1. transition state in the aqueous cleavage of the Ga-O bond of [Ga(OH)3-OSi(OH)3]⁻ (a cluster model of a silicate of Ga) by OH⁻, 3 further explicit waters, etchant at 1 mol/L, hydrolysis; at this point: Ga-O breaks: ωB97M-V/SMD//B3LYP-D4 (remark: continuum solvation is poor at so high a charge) Ga-O Wiberg bond order (bond to the leaving group) 0.16, net atomic charge of the gallium centre from intrinsic atomic orbitals 1.29 e, net atomic charge of the leaving O from IAO population analysis -1.08 e